Simulation summary

monoclinic scandium oxide [C2/m, No. 12], (100) facet, 22.5 Å film by GGA-PBEsol → γ_surf 1.06 J/m2
tetragonal CdMn2Si [P4/mmm, No. 123], (110) facet, 3.9 Å film by GGA-PBEsol → γ_surf 1.55 J/m2
cubic rubidium chloride [Pm-3m, No. 221], (110) facet, 8.2 Å film by PBE+D3(BJ) (remark: doubtful: it includes the strain energy of another functional's geometry) → γ_surf 0.30 J/m2
β-silicon nitride, (0001) facet, 7.3 Å film by GGA-PBEsol → γ_surf 2.88 J/m2 [experimental value: Si3N4 (phase not stated): mean surface energy 1.8 J/m² (clean powder surface)]